Ta (Fm-3m)
functional: PET-OMat-S (machine-learned potential)
energy difference ΔE with respect to the P42/mnm phase: 240.0 meV atom⁻¹